Q: What does hybrid DFT (HSE06) give for interstitial oxygen near the interface of amorphous Al2O3 on (-201) β-Ga2O3 (0.7 Å into the β-Ga2O3 from interface 1, bonded to 1 Al + 1 Ga + 1 O at charge +1, bonded to 3 Al at charge -2) (remark: one site in one model; a metastable level; the defect moves or rebonds away from this site; its depth differs with its charge; this method missed its lab check)?
A: The E(-1/-2) − E_V, with E_V of amorphous Al2O3 is 2.17 eV and the depth of the (-1/-2) defect level below the conduction band edge of amorphous Al2O3 is 3.27 eV.

Q: What does DFT (r2SCAN) give for oxygen vacancy near the a-Al2O3/a-SiO2 interface (d_int = 2.6 Å (in a-Al2O3, from interface #1)) (remark: one site in one model; the same calculation in HSE06 missed its lab check)?
A: The E(+1/0) − E_V, with E_V of amorphous Al2O3 is 3.11 eV.

Q: What does hybrid DFT (HSE06) give for interstitial O near the interface of Al2O3 on Al0.25Ga0.75N(0001) (5.4 Å into the Al0.25Ga0.75N from interface 2, the N face, (000-1), of Al0.25Ga0.75N against Al2O3, bonded to 2 Al + 2 Ga at charge +2, bonded to 2 Al + 1 N at charge 0) (remark: one site in one model; a metastable level; includes a wider rearrangement of the stack; the defect moves or rebonds away from this site; this method missed its lab check)?
A: The E(+1/0) − E_V, with E_V of amorphous Al2O3 is 2.32 eV and the depth of the (+1/0) defect level below the conduction band edge of amorphous Al2O3 is 3.12 eV.

Task: estimate the hybrid DFT (HSE06) result for near-interface O interstitial in the o-Hf0.5Zr0.5O2(100)/a-Al2O3 stack (4.7 Å into the orthorhombic Hf0.5Zr0.5O2 from interface 2, bonded to 1 Hf + 2 Zr at charge 0, bonded to 2 Hf + 2 Zr at charge -2) (remark: one site in one model; a metastable level; the defect moves or rebonds away from this site; its depth differs with its charge; this method missed its lab check).
Answer: E(-1/-2) − E_V, with E_V of amorphous Al2O3 1.57 eV and depth of the (-1/-2) defect level below the conduction band edge of amorphous Al2O3 3.87 eV

Q: What does hybrid DFT (HSE06) give for an As vacancy in the interface region of Al2O3 on As-terminated GaAs(001) (3.6 Å into the GaAs from interface 1, the upper As-terminated (001) face of GaAs against Al2O3, at a site bonded to 4 Ga) (remark: one site in one model; a metastable level; the defect moves or rebonds away from this site; not converged with the cell's size; this method missed its lab check)?
A: The E(-2/-3) − E_V, with E_V of amorphous Al2O3 is 4.92 eV and the depth of the (-2/-3) defect level below the conduction band edge of amorphous Al2O3 is 0.52 eV.